ωB97M-V/SMD//B3LYP-D4 run on third intermediate in the aqueous cleavage of the Si-N bond of Si(NHSiH3)2(NH2)-NH2 (a cluster model of silicon nitride) by acid hydrolysis with H3O⁺, 3 further explicit waters, etchant at 1 mol/L, associative path; at this point: adduct finished: Si-N Wiberg bond order (bond to the leaving group) = 0.44, intrinsic atomic orbital charge on the central Si = 1.74 e, intrinsic atomic orbital charge on the leaving N = -0.76 e, Si-O Wiberg bond order (new bond) = 0.73
ωB97M-V//ωB97X-D3(BJ) run on the gas-phase dissociative ionization e⁻ + NHiPr → (CH3)2CNH⁺ + H + 2 e⁻, parent molecule: isopropylaminyl radical (remark: not checked against measurements) finished: thermochemical threshold energy at 0 K = 9.99 eV